crystal, symmetry, system, functional, remark, result
amorphous HfO2 with 6.7 OH groups/nm², -, "intact adsorbed NMe3, coverage 0.84 per nm²", r²SCAN on r²SCAN+rVV10 geometries, "one small patch, and a learned potential made the glass", vacuum-level shift upon adsorption (vs. the adsorbate-free surface) -0.39 eV
N2 O1 Si2, -, "primary O recoil, sinoite structure, axes c < b < a, bonded to 2 Si, 200-atom cell at 0 K, kicked along [0.31 -1 -0.4], 80° from pointing at a bonded neighbour, on a line that passes 0.8 Å from the N atom 4.1 Å ahead", r²SCAN molecular dynamics, -, max. KE of any other atom (E_PKA = 11.9 eV) 1.7 eV; max. KE of any other atom (E_PKA = 13.1 eV) 0.8 eV; max. KE of any other atom (E_PKA = 14.3 eV) 1.2 eV
clean Si(001)-2×1, -, "reaction SiH3Cl(g) → SiH2Cl* + H* (dissociative adsorption) at the two atoms of one dimer (bare Si and bare Si), 2.36 nm² cell", r²SCAN+rVV10, -, "R(Si-Si) in the transition-state geometry, new bond 2.67 angstrom; transition-state interatomic distance of the H–Si bond made in the reaction 1.61 angstrom; transition-state interatomic distance of the Si–H bond broken in the reaction 1.69 angstrom; lower bound on the magnitude of the imaginary frequency at the transition state 68 cm-1"
ceria (CeO2), Fm-3m, interstitial Mg, DD-RSH-CAM, this charge state isn't settled, Mg–O nearest-neighbour bond length for charge +2 2.25 angstrom; Mg–O nearest-neighbour bond length for charge +1 2.25 angstrom
vacant O site in amorphous In–Ga–Zn oxide (In:Ga:Zn = 1:1:4), -, 156-atom sample no. 2, DD-PBE0, a learned potential made the glass; not checked against measurements; corrected for the glass's own relaxation, "E_CBM − ε(+2/0), each charge state in its own ground-state site -0.02 eV"
RuOF adsorbed on Ru(0001) precovered with 3.9 O per nm², -, 1.02 nm² cell, rev-vdW-DF2, this method missed its lab check on clean surfaces, "adsorption energy, with more negative values meaning stronger binding -4.32 eV; ΔE_ads relative to the clean surface (positive = weaker adsorption) 0.65 eV"
oxygen substituting for selenium in a free-standing black-phosphorus-like puckered GeSe monolayer, -, -, r²SCAN+rVV10, the carrier is lower when delocalised; an unsure charge correction; such values missed their lab check, charge-state transition level (2+/0) referenced to the VBM -0.81 eV; charge-state transition level (2+/0) under the CBM 2.42 eV; defect level ε(+2/0) with respect to the vacuum level -5.80 eV
"Mo (110), bare", -, "reaction Mo(C6H6)2 → C12H11Mo* + H* (by C-H scission), 1.12 nm² cell, gas at 10 Pa", transition-state theory on optB88-vdW//r²SCAN+rVV10, r2SCAN+rVV10 missed its lab check on sticking probabilities; crowded by its periodic images, log10 of the backward rate constant (s⁻¹) at 250 °C 3.5
La substituting for Al in amorphous Al2O3 sandwiched between Mo(110) electrodes, -, "5.6 Å from the electrode's outer plane at interface 1, in the amorphous Al2O3, at a site bonded to 4 O, 8.9×10¹³ per cm²", r2SCAN meta-GGA, one site in one model, "electrons donated by the defect to the electrode (Bader) -0.15; qB(La), the net Bader charge 2.14 e; shortest bond length of the La atom, to O 2.31 angstrom"
geminal-silanol-terminated α-quartz SiO2(0001) (9.7 OH nm⁻²), -, "etch step (*O)2SiF2 + PF3(g) → (*O)SiF3 + *OPF2 (PF3 breaking the Si-O back bond), 1.44 nm² cell", rev-vdW-DF2//r²SCAN+rVV10, r2SCAN+rVV10 missed its lab check on barriers, "activation energy from the adsorbed state 2.88 eV; energy of the transition state with respect to the infinitely separated reactants 2.68 eV; backward activation energy Ea,b 0.86 eV; overall activation energy (maximum energy increase from any state to any subsequent state) 2.88 eV"
4-formula-unit perovskite SrTiO3 cell containing 2 Y in place of Ti and 1 vacant O site, -, "lowest arrangement found, stress-free, space group Pm, pseudocubic axes a ≤ b ≤ c", DFT (PBEsol), the same calculation in PBEsol on the r2SCAN+rVV10 structure missed its lab check, ion-clamped dielectric constant in the a direction 4.46; ion-clamped dielectric constant along b 4.55; ε∞ along c 4.17
amorphous InGaZnO4 (cooled at 270 K/ps), -, "O atom (bonded to 1 In and 2 Ga; 3.05 Å from the defect) at an O vacancy holding one H (charge -1; as H on metal; the missing O was bonded to 1 In and 2 Ga; nearest metals Ga at 1.7 Å, Ga at 1.8 Å, In at 2.5 Å, Ga at 3.4 Å and Zn at 3.4 Å)", r2SCAN meta-GGA, "not checked against measurements; a learned potential made the glass; metals trap two of the electrons, and in HSE06 such forms are almost never as stable as charge +1; includes a lasting rearrangement of the glass; without the cell's charged background, about 0.2 eV higher per unit of positive charge; with the core hole its sign may differ", "initial-state oxygen 1s core-electron binding energy minus its mean value in the film without defects -0.40 eV; O 1s binding energy shift in the initial-state approximation, relative to the same atom without the defect -0.16 eV"